Computed values

| compound | symmetry | case | theory | density of states within about 0.4 eV of the Fermi level [states/eV per atom] |
|---|---|---|---|---|
| BaPtAl6 | P4/mmm, No. 123 | neutral platinum self-interstitial, 32-site supercell | mTASK | 0.240 |
| CuHf2Bi3 | P-4m2, No. 115 | - | SG4 | 0.582 |